Calculated properties

Q: What does r²SCAN+rVV10 give for the reaction [C6H4N3]* + HfCl4 → Cl* + [C6H4N3]HfCl3 at a full inhibitor layer of benzotriazole (bound by benzotriazole + OH* → C6H4N3* + H2O; 2.1 per nm²) on a-SiO₂ slab with 4.1 surface OH per nm² (simulation cell cross-section 1.45 nm²) (remark: not checked against measurements; an unconfirmed saddle; one patch of a glass that a learned potential made; the slab has a lower form)?
A: The ΔE‡ relative to the separated reactants is 0.42 eV and the activation barrier relative to the adsorbed state is 1.56 eV.